DFT results

We ran DFT-r2SCAN on SrCuS₂O₈ (P1̄, No. 2) (evaluated at temperature T = 300 K) and found that its lattice thermal conductivity κ_L is 1.8 W m-1 K-1, its κ_lat without phonon-isotope scattering is 1.8 W m-1 K-1, its lattice thermal conductivity at a grain size of 100 nm is 1.6 W m-1 K-1, its lattice thermal diffusivity α_L is 0.76 mm²/s, its C_V is 2.33 MJ/(m³ K) and its heat-capacity-weighted anharmonic linewidth (% of frequency) is 4.2. We ran r2SCAN+rVV10 on AmOBr (P4/nmm) (at 600 K) and found that its phononic part of the thermal conductivity for heat flow along the crystallographic a axis is 3.3 W m-1 K-1, its lattice thermal conductivity along [010] is 3.3 W m-1 K-1 and its lattice thermal conductivity κ_l in the c direction is 0.42 W m-1 K-1.